Computed values

Within r²SCAN+rVV10, the monoclinic FeTa2O6(010) surface (space group C2/m) (7.5 Å film) is found to have an electron affinity (EA) of 3.0 eV. Within vdW-DF3-opt2, a sheet of monoclinic Ge2ZrF8 (space group C2/m) (1 layer) is found to have an electron affinity (EA) of 2.6 eV.